Computed values

When gaseous WO2HF is calculated with PBE0-D3(BJ), the dipole moment is 2.04 D, the HOMO energy is -9.70 eV, the calculated HOMO-LUMO gap is 6.64 eV, the zero-point energy is 42.0 kJ/mol, the standard entropy at 298 K is 309 J/(mol K) and the harmonic wavenumber of the strongest infrared band is 1034 cm-1.
We ran ωB97M-V without VV10//ωB97X-D3(BJ) on gaseous Al(Me-amd) (name: (N,N'-dimethylacetamidinato)aluminium) and found that its dipole moment is 4.38 D.